compound, symmetry, functional, result
Ti9Fe2Ru18B8, P4/mbm, r2SCAN, resistivity times mean free path along worst axis 112 ×10⁻¹⁶ Ω m²
Al₂Cu₄Mg₃, C2/m, r2SCAN, resistivity times mean free path along worst axis 18.6 ×10⁻¹⁶ Ω m²
EuCu4P3, P4/mmm, r2SCAN, resistivity times mean free path along worst axis 20.7 ×10⁻¹⁶ Ω m²; spin polarisation of current -1 %
IrNi₂Ta₂, P4/mbm, r2SCAN, resistivity times mean free path along worst axis 35.2 ×10⁻¹⁶ Ω m²
In₂CoLa₆N, P1̄, r2SCAN, resistivity times mean free path along worst axis 56.1 ×10⁻¹⁶ Ω m²
Pt₂LaCa₂, P2₁/m, r2SCAN, resistivity times mean free path along worst axis 45.8 ×10⁻¹⁶ Ω m²
LaRh2P2, P4/nmm, r2SCAN, resistivity times mean free path along worst axis 37.0 ×10⁻¹⁶ Ω m²
InCuZr, P6₃mc, r2SCAN, resistivity times mean free path along worst axis 54.5 ×10⁻¹⁶ Ω m²
Sc₃Y, Imm2, r2SCAN, resistivity times mean free path along worst axis 28.7 ×10⁻¹⁶ Ω m²; spin polarisation of current 12 %
Hf₂LaBa₃O₉, P3̄m1, r2SCAN, resistivity times mean free path along worst axis 56.3 ×10⁻¹⁶ Ω m²; spin polarisation of current -100 %
SmAg2Ge2, I4/mmm, r2SCAN, resistivity times mean free path along worst axis 24.6 ×10⁻¹⁶ Ω m²
Sn₃Pt₇, C2/m, r2SCAN, resistivity times mean free path along worst axis 45.8 ×10⁻¹⁶ Ω m²